DFT results

With HSE06 ΔSCF on r²SCAN+rVV10 geometries, we obtain for a Mo atom (bonded to 6 C) of intact adsorbed Mo(CO)6 on hydroxylated monoclinic ZrO2(-111), with 4.5 bridging OH per nm² (coverage 0.75 per nm²) (remark: not checked against measurements; less sure for a transition metal in a compound) a core-level Mo 3d5/2 binding-energy shift (relative to Mo bonded to 6 C in gaseous hexacarbonylmolybdenum) of -0.57 eV.